Simulation summary

interfacial Ta in the Rh(111)/N-TiN(111) coincidence interface (N-terminated TiN), 1.00 nm² of interface per solute atom, surface cell ratio 16:13, relative rotation 13.9°, residual TiN strain -0.4% / -0.4%
functional: r²SCAN
remark: not checked against measurements; an idealized interface, with no sites tried inside the TiN; the host has moments that may be an artifact
E_seg,FS (solute, bulk Rh substitutional site to Rh fracture surface, negative if bound): -0.33 eV

magnesium at the coincidence interface joining Rh(111) to a graphene bilayer, solute coverage of one atom per 0.81 nm², surface unit cells matched 13:16, relative rotation 13.9°, -1.6% and -1.6% strain on graphene
functional: r²SCAN+rVV10
remark: not checked against measurements; an idealized interface, with no sites tried inside the graphene; the host has moments that may be an artifact
E_seg,FS (solute, bulk Rh substitutional site to Rh fracture surface, negative if bound): -0.77 eV

Pt-doped Rh Σ5 (210)[001] symmetric tilt grain boundary (fcc), one impurity atom per 0.81 nm²
functional: r²SCAN
remark: not checked against measurements; the host has moments that may be an artifact
surface binding energy of the solute relative to a substitutional site in bulk Rh, negative for binding, at the most stable site on either fracture surface: -0.39 eV